DFT results

EuIn7K2 (space group Cmcm); PBE+U; total magnetic moment per atom 0.00 Bohr magnetons per atom
CoHg3O4 (space group Cm); GGA-PBEsol; total magnetic moment per atom 0.00 Bohr magnetons per atom
LaFe3Sn2 (space group P6/mmm), +0.8% biaxial strain in the (0001) plane; GGA-PBE; total magnetic moment per atom 1.02 Bohr magnetons per atom
Co2CuAl (space group Pmmm), on the lattice of Ta2CuAl; GGA-PBE; total magnetic moment per atom 0.70 Bohr magnetons per atom
NiPS3 (nickel hexathiohypodiphosphate) (space group C2/m), -1% biaxial strain parallel to (001); rev-vdW-DF2; total magnetic moment per atom 0.00 Bohr magnetons per atom
HfMoO8V2 (space group Cmmm); LDA; total magnetic moment per atom 0.32 Bohr magnetons per atom
CoGe (cobalt monogermanide) (space group Pm-3m); GGA-PBE; total magnetic moment per atom 0.39 Bohr magnetons per atom
BCoFe (space group Fmmm), strained +4.5% in shear between [010] and [100]; GGA-PBE; total magnetic moment per atom 1.00 Bohr magnetons per atom
CoFe6Pt (space group P4/mmm), +0.5% biaxial strain parallel to (001); GGA-PBE; total magnetic moment per atom 2.27 Bohr magnetons per atom
CuGeIn2O6 (space group P-6m2); GGA-PBE; total magnetic moment per atom 0.00 Bohr magnetons per atom
Co3Ni3PtW (space group P-4m2), +1% strain applied along the [110] axis; GGA-PBEsol; total magnetic moment per atom 0.40 Bohr magnetons per atom
BaMnSb2 (space group I4/mmm), 8 GPa; GGA-PBEsol; total magnetic moment per atom 0.01 Bohr magnetons per atom